First-principles data

MgZn2S3 (P3m1) by PET-OMAD-S+D3(BJ) (machine-learned potential) -> average volume per atom 19.7 Å^3/atom